Simulation summary

* Si₃N₄ on polar Al₀.₂₅Ga₀.₇₅N surfaces, N atom (bonded to 3 Si at 1.73 to 1.79 Å; 5.7 Å into the amorphous Si3N4 from the interface at the metal face (0001) of Al0.25Ga0.75N) in a stack: HSE06 ΔSCF (remark: atoms' shifts narrowly missed their lab check; one small model of the interface; includes this model's interface dipole) N 1s XPS peak shift toward higher binding energy from the average position inside the Al₀.₂₅Ga₀.₇₅N 0.37 eV